Computed values

We ran DFT (r2SCAN) on tetragonal scheelite bismuth orthovanadate (I4₁/a) and found that its energy of formation is -2.12 eV/atom.

When CaLaO₂(O₂) (Cm) is calculated with r2SCAN+rVV10, the energy of formation is -2.59 eV/atom.

When cobalt(II) orthosilicate (Pnma) is calculated with r2SCAN+U, the energy of formation is -2.07 eV/atom. When Co2SiO4 (Pnma) is measured, the formation enthalpy is -1406.7 kJ/mol (olivine, 298.15 K).

We ran DFT (r2SCAN) on HfCoGe₂ (Pbam) and found that its energy of formation is -0.44 eV/atom.